Q: What does r2SCAN give for bixbyite aluminum(III) oxide (111) (space group Ia-3, #206)?
A: The valence band maximum below the vacuum level is 7.12 eV.

Q: What does r2SCAN give for ZnGaGeN3 (110) (space group Pna2_1, #33)?
A: The valence band maximum below the vacuum level is 5.40 eV.

Task: estimate the r2SCAN result for Rb3Sc(BO3)2 (111) (space group Fd-3m, #227).
Answer: valence band maximum below the vacuum level 2.00 eV

Q: What does r2SCAN give for Cu2HgSiS4 (001) (space group I-42m, #121)?
A: The valence band maximum below the vacuum level is 5.08 eV.